We ran r²SCAN+U on monoclinic CrAg2F7 [C2/c, #15] and found that its nearest neighbours (Cr–F) is 1.86 Å and its nearest neighbours (Ag–F) is 2.18 Å.

When rhombohedral IrLi7O6 [R3, #146] is calculated with r²SCAN, the nearest neighbours (Li–O) is 1.86 Å and the nearest neighbours (Ir–O) is 1.98 Å.

When rhombohedral SnGa8Ag6 [R-3, #148] is calculated with r²SCAN, the nearest neighbours (Ga–Ga) is 2.66 Å, the nearest neighbours (Ag–Ga) is 2.70 Å and the nearest neighbours (Ag–Sn) is 3.01 Å.

When rhombohedral Nb2CS2 [R-3m, #166] is calculated with r²SCAN+rVV10, the nearest neighbours (Nb–C) is 2.24 Å and the nearest neighbours (Nb–S) is 2.49 Å.

When Pd2S3 [Cmcm] is calculated with r²SCAN+rVV10, the nearest neighbours (S–S) is 2.08 Å and the nearest neighbours (Pd–S) is 2.33 Å.

When triclinic C13H10F3NO2 [P-1, #2] is calculated with r²SCAN+rVV10, the nearest neighbours (H–N) is 1.02 Å, the nearest neighbours (C–H) is 1.08 Å, the nearest neighbours (C–O) is 1.22 Å, the nearest neighbours (C–F) is 1.34 Å, the nearest neighbours (C–N) is 1.35 Å and the nearest neighbours (C–C) is 1.36 Å.

When monoclinic HfAg2Tl2Se4 [C2/m, #12] is calculated with r²SCAN+rVV10, the nearest neighbours (Ag–Se) is 2.59 Å, the nearest neighbours (Hf–Se) is 2.72 Å and the nearest neighbours (Tl–Se) is 3.24 Å.

We ran r²SCAN on Y2Ag [Cmcm] and found that its nearest neighbours (Y–Ag) is 3.04 Å.

When MnCmO3 [Pnma] is calculated with r²SCAN+U, the nearest neighbours (Mn–O) is 1.92 Å and the nearest neighbours (Cm–O) is 2.34 Å.

We ran r²SCAN+rVV10 on BaAgCmSe3 [Cmcm] and found that its nearest neighbours (Ag–Se) is 2.62 Å, its nearest neighbours (Cm–Se) is 2.93 Å and its nearest neighbours (Ba–Se) is 3.23 Å.

When K2HfCl2F4 [C2/m] is calculated with r²SCAN, the nearest neighbours (Hf–F) is 1.99 Å, the nearest neighbours (Hf–Cl) is 2.50 Å and the nearest neighbours (K–F) is 2.70 Å.

We ran r²SCAN+rVV10 on tetragonal Cs5As2At [I4/mcm, #140] and found that its nearest neighbours (As–As) is 2.57 Å, its nearest neighbours (Cs–As) is 3.54 Å and its nearest neighbours (Cs–At) is 3.99 Å.

When orthorhombic AuYSi2 [Cmcm, #63] is calculated with r²SCAN, the nearest neighbours (Si–Si) is 2.29 Å, the nearest neighbours (Au–Si) is 2.49 Å and the nearest neighbours (Y–Si) is 3.02 Å.

We ran r²SCAN on NbV2W2 [R-3m] and found that its nearest neighbours (W–W) is 2.64 Å, its nearest neighbours (V–W) is 2.67 Å and its nearest neighbours (Nb–W) is 2.71 Å.

We ran r²SCAN on Na2MoO4 [Fddd] and found that its nearest neighbours (Mo–O) is 1.77 Å and its nearest neighbours (Na–O) is 2.29 Å.

We ran r²SCAN on orthorhombic MoSc [Imma, #74] and found that its nearest neighbours (Mo–Mo) is 2.44 Å and its nearest neighbours (Sc–Mo) is 2.97 Å.

When tetragonal MgCuO2 [I4_1/amd, #141] is calculated with r²SCAN+U, the nearest neighbours (Cu–O) is 2.02 Å and the nearest neighbours (Mg–O) is 2.02 Å.

When triclinic PuRb2HCl6 [P-1, #2] is calculated with r²SCAN+rVV10, the nearest neighbours (H–Cl) is 1.55 Å, the nearest neighbours (Pu–Cl) is 2.67 Å and the nearest neighbours (Rb–Cl) is 3.23 Å.

We ran r²SCAN+rVV10 on monoclinic SnULi2Te4 [P2/m, #10] and found that its nearest neighbours (Li–Te) is 3.02 Å, its nearest neighbours (U–Te) is 3.02 Å and its nearest neighbours (Sn–Te) is 3.13 Å.

When Cu2Au6Ge [C2/m] is calculated with r²SCAN, the nearest neighbours (Cu–Cu) is 2.56 Å, the nearest neighbours (Au–Ge) is 2.69 Å and the nearest neighbours (Cu–Au) is 2.71 Å.

When cubic GaIrTiMg [F-43m, #216] is calculated with r²SCAN, the nearest neighbours (Mg–Ga) is 2.71 Å, the nearest neighbours (Mg–Ir) is 2.71 Å and the nearest neighbours (Ti–Ir) is 2.71 Å.

When orthorhombic SnAu3Sr2 [Imm2, #44] is calculated with r²SCAN, the nearest neighbours (Au–Sn) is 2.64 Å, the nearest neighbours (Au–Au) is 2.71 Å and the nearest neighbours (Sr–Au) is 3.33 Å.

We ran r²SCAN+U+rVV10 on K2NaMnCl6 [I4/m] and found that its nearest neighbours (Mn–Cl) is 2.30 Å, its nearest neighbours (Na–Cl) is 2.69 Å and its nearest neighbours (K–Cl) is 3.21 Å.

When triclinic CsPBr3 [P-1, #2] is calculated with r²SCAN+rVV10, the nearest neighbours (P–Br) is 2.26 Å, the nearest neighbours (Br–Br) is 3.35 Å and the nearest neighbours (Cs–Br) is 3.49 Å.